DFT results

Crystal, Space group, Method, Remark, ΔH_mix relative to WMoSe4 (Pmma) and WTiSe4 (Pmma) [meV/atom]
MoSe8TiW2, Pmm2, PET-MAD-S 1.6 (machine-learned potential), doubtful: it includes the strain energy of another functional's geometry, 0.257